Calculated properties

Zr3Nb2Ga3 (P63/mcm)
functional: r2SCAN
total magnetic moment per atom: 0.00 μB/atom

mercury (Hg) (Pm-3m, no. 221)
functional: r2SCAN
total magnetic moment per atom: 0.00 μB/atom

Cu2AlBO4 (I-4)
functional: r2SCAN
total magnetic moment per atom: 0.00 μB/atom

silicon triboride (SiB3) (Imma, no. 74)
functional: HSE06
total magnetic moment per atom: 0.00 μB/atom

Pd12 Si7 Sr2 (P-6, no. 174)
functional: r2SCAN
total magnetic moment per atom: 0.00 μB/atom

Ag2 In2 Se1 Te3 (C2, no. 5)
functional: r2SCANh
total magnetic moment per atom: 0.00 μB/atom

Ag5 Mg2 Zn5 (C2/m, no. 12)
functional: r2SCAN+rVV10
total magnetic moment per atom: 0.00 μB/atom

B19 NbPt
functional: PBEsol
total magnetic moment per atom: 0.00 μB/atom

Cu2 In1 Mg6 (Immm, no. 71)
functional: LDA
total magnetic moment per atom: 0.00 μB/atom

rocksalt holmium antimonide
functional: r2SCAN
remark: 4f moments left out
total magnetic moment per atom: 0.00 μB/atom

Cu2ZnSnTe2Se2 (C2)
functional: r2SCAN
total magnetic moment per atom: 0.00 μB/atom

Cd4 O5 Zn1 (R3m, no. 160)
functional: HSEsol
total magnetic moment per atom: 0.00 μB/atom

As2 Sb1 Sn3 (P-3m1, no. 164)
functional: r2SCAN+rVV10
total magnetic moment per atom: 0.00 μB/atom

Hg1 K2 Sn1 Te4 (I-42m, no. 121)
functional: HSE06
total magnetic moment per atom: 0.00 μB/atom

Hf1 P2 S6 (Fdd2, no. 43)
functional: r2SCAN
total magnetic moment per atom: 0.00 μB/atom

Ag15 Ga16 S8 Se24 Tl1 (P1, no. 1)
functional: HSE06
total magnetic moment per atom: 0.00 μB/atom

Cd1 Ga16 Mg7 Se16 Te16 (C2, no. 5)
functional: HSEsol
total magnetic moment per atom: 0.00 μB/atom

Cu2 Nb1 O8 Sr2 Y1 (P4/mmm, no. 123)
functional: r2SCAN+U
total magnetic moment per atom: 0.00 μB/atom

silicon (Si) (Ia-3, no. 206)
functional: r2SCAN
total magnetic moment per atom: 0.00 μB/atom

Fe1 Ga8 Zr2 (P4/mmm, no. 123)
functional: r2SCAN
total magnetic moment per atom: 0.00 μB/atom

Cr1 O7 P2 Zn1 (P-1, no. 2)
functional: r2SCAN+U
remark: the magnetic order is undecided
total magnetic moment per atom: 0.36 μB/atom

Dy1 In1 Pt2 (P6_3/mmc, no. 194)
functional: r2SCAN
remark: 4f moments left out
total magnetic moment per atom: 0.00 μB/atom

Al1 Fe3 Ga1 (R-3m, no. 166)
functional: r2SCAN
total magnetic moment per atom: 1.29 μB/atom

Ag1 O6 Tl1 V2 (C2/c, no. 15)
functional: HSE06
total magnetic moment per atom: 0.00 μB/atom

1T-SiTe2 (P-3m1)
functional: r2SCAN+D4
total magnetic moment per atom: 0.00 μB/atom

Ru2 Sc3 Zn1 (P4/mmm, no. 123)
functional: r2SCAN
total magnetic moment per atom: 0.00 μB/atom

As16S17 (P1)
functional: HSE06
total magnetic moment per atom: 0.00 μB/atom

O8 P2 Sr1 Zr1 (P-1, no. 2)
functional: r2SCAN+rVV10
total magnetic moment per atom: 0.00 μB/atom

ZnSnP4O12 (C2/c)
functional: r2SCAN
total magnetic moment per atom: 0.00 μB/atom

Ca1 Mg2 O6 Sc2 (Cmcm, no. 63)
functional: r2SCAN
total magnetic moment per atom: 0.00 μB/atom

O32 Si1 V7 Y8 (I-4, no. 82)
functional: B3LYP
remark: the magnetic order is undecided
total magnetic moment per atom: 0.02 μB/atom

spinel CdIn2Se4 (Fd-3m)
functional: r2SCAN
total magnetic moment per atom: 0.00 μB/atom